harmonic transition-state theory on r2SCAN+rVV10//rev-vdW-DF2 run on the reaction Rh(CH2CHCH2)(CO)2* + O* → Rh(CH2CHCH2)(CO)* + CO2* on Rh(211) precovered with 7.5 O per nm², 1.07 nm² cell (remark: the same calculation in rev-vdW-DF2 missed its lab check on clean surfaces' barriers; the layer rearranges into a higher form than its reference, and a lower one may exist; the barrier may be too low, as DFT didn't follow the whole path; DFT didn't follow the whole path; the slab's lower magnetic state isn't used; may be too fast, as any rise to the separated fragments isn't counted) finished: log10 of the forward rate constant in s⁻¹ (200 °C, per site at unit coverages) = -2.1, log10 of the forward rate constant in s⁻¹ (300 °C, per site at unit coverages) = 0.5, log10 of the forward rate constant in s⁻¹ (400 °C, per site at unit coverages) = 2.4
harmonic transition-state theory on RPBE//rev-vdW-DF2 run on the reaction Mo((CH3)3CN)2(N(CH3)2)2* → Mo((CH3)3CN)2(N(CH3)2)* + N(CH3)2* on Mo(321) precovered with 5.4 Si per nm², 1.67 nm² cell (remark: may be too fast, as any rise to the separated fragments isn't counted; the reactant is unbound in this method, so this means little) finished: log10 of the forward rate constant in s⁻¹ (200 °C) = 13.0, log10 of the forward rate constant in s⁻¹ (300 °C) = 13.1, log10 of the forward rate constant in s⁻¹ (400 °C) = 13.1
harmonic transition-state theory on RPBE//rev-vdW-DF2 run on bond scission in adsorbed C2H4 to give 2 CH2* on Ir(100) finished: log10 of the forward rate constant in s⁻¹ (200 °C) = 0.5, log10 of the forward rate constant in s⁻¹ (300 °C) = 2.7, log10 of the forward rate constant in s⁻¹ (400 °C) = 4.3, log10 of the backward rate constant in s⁻¹ (300 °C, per site at unit coverages) = 2.6, log10 of the reaction probability per collision from the gas (300 °C) = -6.3